formula  case  theory  remark  result
one Sr atom adsorbed on free-standing monolayer graphene with a pentagon-heptagon grain boundary of tilt angle 21.8°  -  HSE06+rVV10 on r2SCAN+rVV10 geometries  the same calculation in r2SCAN+rVV10 missed its lab check  adsorption energy at the most stable site, relative to the isolated atom (positive = bound) 1.91 eV; energy at the penetration transition state, referenced to the free atom 10.49 eV; energy change from an adatom on the pristine sheet to the most stable site -0.90 eV; energy of the penetration transition state referenced to the adatom on the pristine sheet 11.50 eV
In(NMe2)3 adsorbed on hydroxylated wurtzite ZnO(10-10), with 3.0 terminal OH, 3.0 bridging OH and 3.0 H2O per nm²  coverage 0.75 per nm², intact  r2SCAN+rVV10  not checked against measurements; counts from the monomer, though the vapour can be largely dimers; at best metastable, as a reacted form is lower in r2SCAN+rVV10; a bond of the surface opens  binding energy to the surface (negative if bound) -1.84 eV